bare Cu(111) slab, reaction [C2H3O2]* + HfCp(OMe)3 → OMe* + [C2H3O2]Hf(C5H5)(OMe)2* (HfCp(OMe)3 = (cyclopentadienyl)trimethoxohafnium) at a full inhibitor layer of acetic acid (bound by AcOH → C2H3O2* + ½ H2; 6.7 per nm²), 1.48 nm² cell, gas at 10 Pa by transition-state theory on r2SCAN+rVV10 (remark: not checked against measurements; a higher saddle may lie on the way; a surface atom is drawn up, over an unknown barrier; from a constrained structure, not a true saddle; with estimated vibrations) -> lg(A/s⁻¹) for the forward reaction of the adsorbed reactant, T = 250 °C 10.5, log10 of the rate constant from the adsorbed state in s⁻¹ at 250 °C -12.2
pristine TiN(100), reaction [C6H4N3]* + Mo(CO)6 → [C6H4N3]Mo(CO)5* + CO at a full inhibitor layer of benzotriazole (bound by benzotriazole → C6H4N3* + ½ H2; 5.0 per nm²), less one molecule per cell,, 1.78 nm² cell, gas at 10 Pa by transition-state theory on r2SCAN+rVV10 (remark: not checked against measurements; from a constrained structure, not a true saddle; with estimated vibrations) -> lg(A/s⁻¹) for the forward reaction of the adsorbed reactant, T = 250 °C 10.6, log10 of the rate constant from the adsorbed state in s⁻¹ at 250 °C -30.4
bare W(110) slab, reaction [C4H9S]* + AlMe3 → Me* + [C4H9S]AlMe2 (AlMe3 = trimethylaluminium) at a full inhibitor layer of butanethiol (bound by BuSH → C4H9S* + ½ H2; 6.1 per nm²), 1.48 nm² cell, gas at 10 Pa by transition-state theory on r2SCAN+rVV10 (remark: not checked against measurements; from a constrained structure, not a true saddle; the top may be a constrained point on the way into the layer; with estimated vibrations) -> lg(A/s⁻¹) for the forward reaction of the adsorbed reactant, T = 250 °C 12.1
amorphous HfO₂ surface bearing 6.7 OH groups per nm², reaction GaCl3 → GaCl2* + Cl* at a full inhibitor layer of (dimethylamino)trimethylsilane (bound by SiMe3(NMe2) + H* → SiC3H9* + C2H7N; 2.5 per nm²), less one molecule per cell,, 1.19 nm² cell, gas at 10 Pa by transition-state theory on r2SCAN+rVV10 (remark: not checked against measurements; from a constrained structure, not a true saddle; one patch of a glass that a learned potential made; with estimated vibrations) -> lg(A/s⁻¹) for the forward reaction of the adsorbed reactant, T = 250 °C 13.1
bare Ru(0001) slab, reaction [C6H5S]* + Hf(NMe2)4 → NMe2* + [C6H5S]Hf(NMe2)3* (Hf(NMe2)4 = tetrakis(dimethylamido)hafnium) at a full inhibitor layer of benzenethiol (bound by PhSH → C6H5S* + ½ H2; 1.9 per nm²), 1.57 nm² cell, gas at 10 Pa by transition-state theory on r2SCAN+rVV10 (remark: not checked against measurements; from a constrained structure, not a true saddle; with estimated vibrations) -> lg(A/s⁻¹) for the forward reaction of the adsorbed reactant, T = 250 °C 8.6, log10 of the rate constant from the adsorbed state in s⁻¹ at 250 °C -4.1
hydroxylated hexagonal La2O3(0001), with 10.0 OH per nm², reaction [C4H9S]* + Ru(tmm)(CO)3 → [C4H9S]Ru(tmm)(CO)2* + CO (Ru(tmm)(CO)3 = tricarbonyl(trimethylenemethane)ruthenium) at a full inhibitor layer of butanethiol (bound by BuSH + OH* → C4H9S* + H2O; 5.8 per nm²), 1.20 nm² cell, gas at 10 Pa by transition-state theory on r2SCAN+rVV10 (remark: not checked against measurements; from a constrained structure, not a true saddle; the slab has a lower form; the surface has many forms, and lower ones may exist; with estimated vibrations) -> lg(A/s⁻¹) for the forward reaction of the adsorbed reactant, T = 250 °C 12.3, log10 of the rate constant from the adsorbed state in s⁻¹ at 250 °C -45.7
pristine TiC(100), reaction Ru(EtCp)2 → Ru(EtCp)* + EtCp* (Ru(EtCp)2 = bis(ethylcyclopentadienyl)ruthenium), 1.21 nm² cell, gas at 10 Pa by transition-state theory on r2SCAN+rVV10 (remark: this method missed its lab check on sticking probabilities; a structure isn't fully relaxed; crowded by its periodic images; with estimated vibrations) -> lg(A/s⁻¹) for the forward reaction of the adsorbed reactant, T = 250 °C 12.7, log10 of the rate constant from the adsorbed state in s⁻¹ at 250 °C -8.2
(NH₂ + H)/Si(100)-(2×1) (1 NH₂ and 1 H per dimer, all NH₂ on the same side of the row), reaction Si-H* + MoOCl4 → Si-MoOCl3* + HCl, 1.18 nm² cell, gas at 10 Pa by transition-state theory on r2SCAN+rVV10 (remark: this method missed its lab check on sticking probabilities; an electron probably moves on adsorption; with estimated vibrations) -> lg(A/s⁻¹) for the forward reaction of the adsorbed reactant, T = 250 °C 11.7, log10 of the rate constant from the adsorbed state in s⁻¹ at 250 °C 2.3
dried a-SiO₂ substrate with strained Si exposed at the surface and free OH at 1.4 groups/nm², reaction HfCl4 → HfCl3* + Cl*, 1.45 nm² cell, gas at 10 Pa by transition-state theory on r2SCAN+rVV10 (remark: this method missed its lab check on sticking probabilities; one patch of a glass that a learned potential made; other bonds change too; the slab has a lower form; with estimated vibrations) -> lg(A/s⁻¹) for the forward reaction of the adsorbed reactant, T = 250 °C 12.9, log10 of the rate constant from the adsorbed state in s⁻¹ at 250 °C 3.2
bare Co(0001) slab, reaction Ru(tmm)(CO)3 → Ru(tmm)(CO)2* + CO* (Ru(tmm)(CO)3 = tricarbonyl(trimethylenemethane)ruthenium) at a full inhibitor layer of ethanol (bound by EtOH → C2H5O* + ½ H2; 5.4 per nm²), less one molecule per cell,, 1.47 nm² cell, gas at 10 Pa by transition-state theory on r2SCAN+rVV10 (remark: not checked against measurements; from a constrained structure, not a true saddle; the reference layer relaxed to a lower form; the top may be a constrained point on the way into the layer; with estimated vibrations) -> lg(A/s⁻¹) for the forward reaction of the adsorbed reactant, T = 250 °C 12.8, log10 of the rate constant from the adsorbed state in s⁻¹ at 250 °C 3.9